Computed values

According to HSE06 on r²SCAN geometries, a Ga atom (bonded to 4 O; 3.74 Å from the defect) at interstitial H (charge -1; as H on metal; nearest metals Ga at 1.5 Å, Ga at 2.4 Å, Ga at 3.1 Å, Ga at 3.2 Å and Ga at 3.3 Å) in amorphous Ga2O3 (remark: such values missed their lab check; a learned potential made the glass; usually not the lowest form at this charge) has a C_Q (e²qQ/h) of ⁷¹Ga of 22.0 MHz.
According to LAK on r²SCAN geometries, a Ga atom (bonded to 4 O; 3.68 Å from the defect) at an O vacancy (charge 0; the missing O was bonded to 1 In and 2 Ga; nearest metals Ga at 1.6 Å, In at 1.7 Å, Ga at 1.9 Å, Ga at 3.0 Å and Ga at 3.4 Å) in amorphous In-Ga oxide (In:Ga = 1:2) (remark: such values missed their lab check; a learned potential made the glass) has a C_Q (e²qQ/h) of ⁷¹Ga of 21.0 MHz.
According to r²SCAN, a Ga atom (bonded to 4 O; to 5 O without the defect; 3.10 Å from the defect) at interstitial H (charge +1; as a hydroxyl; nearest metals Ga at 2.4 Å, Zn at 2.5 Å, Zn at 2.6 Å, Ga at 2.7 Å and Ga at 3.0 Å) in amorphous Ga-Zn oxide (Ga:Zn = 2:1) (remark: such values missed their lab check; a learned potential made the glass; includes a lasting rearrangement of the glass) has a C_Q (e²qQ/h) of ⁷¹Ga of -11.9 MHz and a quadrupolar asymmetry of 0.79.
According to r²SCAN, a Ga atom (bonded to 4 O; to 6 O without the defect; 2.61 Å from the defect) at an O vacancy (charge +2; the missing O was bonded to 3 Ga; nearest metals Ga at 2.2 Å, Ga at 2.5 Å, Ga at 2.6 Å, Ga at 2.8 Å and Ga at 3.1 Å) in amorphous In-Ga-O with In:Ga = 2:1 (remark: such values missed their lab check; a learned potential made the glass; the structure isn't a minimum in HSE06) has a C_Q (e²qQ/h) of ⁷¹Ga of 25.8 MHz and a quadrupolar asymmetry of 0.19.
According to r²SCAN with semicore states, a Ga atom (bonded to 4 O at 1.81 to 1.90 Å) (the higher in coupling of 2 such) in amorphous In-Ga-O with In:Ga = 1:5 (pristine structure from quench run 3) (remark: such values missed their lab check; a learned potential made the glass; the sign means little, as η is near 1) has a C_Q (e²qQ/h) of ⁷¹Ga of -18.7 MHz.
According to HSE06 on r²SCAN geometries, a Ga atom (with a share of the trapped electrons; neighbours O at 1.85, 1.90, 1.98 and 2.34 Å; nearest metal Ga at 2.39 Å; 4.15 Å from the defect) at interstitial H (charge -1; as a hydroxyl; nearest metals Ga at 2.4 Å, Zn at 2.5 Å, Zn at 2.5 Å, Ga at 2.6 Å and Ga at 2.7 Å) in amorphous Ga-Zn-O with Ga:Zn = 5:1 (remark: such values missed their lab check; a learned potential made the glass; metals trap two of the electrons; includes a lasting rearrangement of the glass) has a C_Q (e²qQ/h) of ⁷¹Ga of -25.6 MHz and a quadrupolar asymmetry of 0.28.
According to HSE06 on r²SCAN geometries, a Ga atom (bonded to 5 O; 3.81 Å from the defect) at an O vacancy (charge +2; the missing O was bonded to 1 In and 2 Ga; nearest metals Ga at 2.3 Å, Ga at 2.4 Å, In at 2.6 Å, Zn at 2.8 Å and Ga at 3.1 Å) in amorphous InGaZnO_x (In/Ga/Zn molar ratio 2/3/1) (remark: such values missed their lab check; a learned potential made the glass; includes a lasting rearrangement of the glass) has a C_Q (e²qQ/h) of ⁷¹Ga of -9.6 MHz.
At the HSE06 on r²SCAN geometries level, a Ga atom (bonded to 4 O; 2.80 Å from the defect) at interstitial H (charge -1; as a hydroxyl; nearest metals Zn at 2.4 Å, Ga at 2.4 Å, Ga at 2.6 Å, Ga at 2.8 Å and Zn at 3.1 Å) in amorphous InGaZnO_x (In/Ga/Zn molar ratio 1/3/6) (remark: such values missed their lab check; a learned potential made the glass; metals trap two of the electrons, and in HSE06 such forms are almost never as stable as charge +1) shows a C_Q (e²qQ/h) of ⁷¹Ga of -19.5 MHz.